First-principles data

With HSE06-D3(BJ)//r²SCAN+rVV10, we obtain for the etch step (*Si)2(*SiH)Si(OH) + HF(g) + HF(g) → (*Si)2(*SiH)SiF + HF(g) + H2O(g) (HF replacing OH, with a second HF as the proton's relay) on Si(100)-(2×1) slab, one OH plus one H per dimer, every OH on the same row side (1.18 nm^2 surface supercell) (remark: not checked against measurements) a co-adsorption energy of both molecules before reaction (negative if bound) of -1.10 eV, a reaction energy (from the separated reactants to the separated products) of -0.30 eV, a reaction energy (from the separated reactants to the adsorbed products, before desorption) of -1.10 eV and a desorption energy of both gaseous products of 0.80 eV. With HSE06-D3(BJ)//r²SCAN+rVV10 with a CCSD(T) cluster correction, we obtain for the etch step (*O)3SiH + HF(g) + H2O(g) → (*O)3SiF + H2(g) + H2O(g) (HF replacing H, with H2O as the proton's relay) on SiO₂(101) surface in the α-cristobalite phase with a silanol number of 4.9 OH/nm² (single silanols) (supercell cross-section 1.63 nm²) (remark: not checked against measurements) a co-adsorption energy of both molecules before reaction (negative if bound) of -1.20 eV, a reaction energy (from the separated reactants to the separated products) of -1.43 eV, a reaction energy (from the separated reactants to the adsorbed products, before desorption) of -2.15 eV and a desorption energy of both gaseous products of 0.73 eV.